Crystal	Symmetry	Case	Theory	Work function [eV]
Mo3Nb2Ta	Amm2	(010) surface plane, 9.6 Å film	MS-B86bl	3.62
GaIr2W	P4/mmm	(110) surface plane, 4.0 Å film	r²SCAN+SOC	4.87
Zr2CuZn6	-	(0001) film, about 11 Å thick (on the ordered crystal's own axes), with Mg for the outermost Zn	hybrid DFT (HSE06)	3.91
PtPd3Se8	C2/m	sheet, 2 layers	DFT (r2SCAN)	5.09
MgBa	-	slab model of the (101) surface, about 12 Å thick, with La for the outermost Ba	hybrid DFT (HSE06)	3.23
AlPtCa	Pnma	(100) surface plane, 10.6 Å film	WC	3.66
Zn3PdY3Ge2	P-62m	(10-10) surface plane, 5.9 Å film	DFT (PBEsol)	3.17
Pd2PtHf	Cmcm	(001) surface plane, 4.6 Å film	DFT-LDA	5.16
Ga3RhIr2Mg3	P-62m	(10-10) surface plane, 18.8 Å film	DFT-LDA	4.10
MnTa2	I4/mmm	(001) surface plane, 9.7 Å film	HSE03	4.36
AlRh8	I4/mmm	(110) surface plane, 5.7 Å film	DFT (PBEsol)	4.97
Sn3Pd2Y3	P-62m	(10-10) surface plane, 6.5 Å film	hybrid DFT (HSE06)	3.73
Pt2PdGe4	R-3m	(10-11) surface, 10.2 Å film	DFT (r2SCAN)	4.77
Sn2Sc6O	-	slab model of the (0001) surface, about 10 Å thick (on the ordered crystal's own axes), with Al for the outermost Sc	optB88-vdW	4.18
Ru5Cr	Cm	(010) surface plane, 8.0 Å film	hybrid DFT (HSE06)	4.34
AuPdCa2	P21/m	(010) surface plane, 6.7 Å film	r²SCAN+SOC	3.18